Computed values

Ni5Pd2 [Ibam], (112) surface | DFT-r2SCAN | work function 4.76 eV
Ca3Au3In [Pnma], (511) surface | DFT-PBEsol | work function 3.34 eV
monoclinic B1 Pd6(110) [#15] | RPBE | work function 4.38 eV
cubic Mo3 N1 Pd1 Pt1(201) [#198] | DFT-r2SCAN | work function 4.40 eV
monoclinic Mo1 Ta1 Ti1(20-1) [#12] | DFT-r2SCAN | work function 4.60 eV
tetragonal Ga2 Pd5 Y1(116) [#139] | DFT-r2SCAN | work function 4.49 eV
monoclinic Fe1 Rh1 Sb6(10-1) [#12] | r2SCAN+rVV10 | work function 4.67 eV
tetragonal S2 Ta3(001) [#139] | r2SCAN+D4 | work function 3.85 eV